We ran r2SCAN+rVV10 on EtNH2 adsorbed on Ru(0001), with a full layer of H in fcc hollows (coverage 0.99 per nm², intact) and found that its shortest N(adsorbate)-Ru(surface) bond length is 2.38 angstrom.